Simulation summary

We ran HSE06 on Mo on In's site next to interstitial F in bixbyite In2O3 (Ia-3) (charge 0, spin 1, on the In site with 6 O at a mean 2.19 Å, about C1 symmetry, nucleus: In with 6 O at 2.11 to 2.21 Å, 3.41 Å from the atom with the most spin) and found that its indium-115 quadrupole coupling constant eQV_zz/h is 189 MHz, its asymmetry parameter η is 0.69, its Voronoi spin population of the atom is 0.006 electrons, its N$_{s}$↑ − N$_{s}$↓ in the atom's PAW sphere is 0.005 electrons and its integrated p spin density inside the atomic PAW sphere is 0.001 electrons.